Calculated properties

We ran r2SCAN+rVV10 on interstitial Ti in zinc-blende GaSb in F-43m and found that its closest titanium–gallium distance, charge state +2 is 2.73 Å.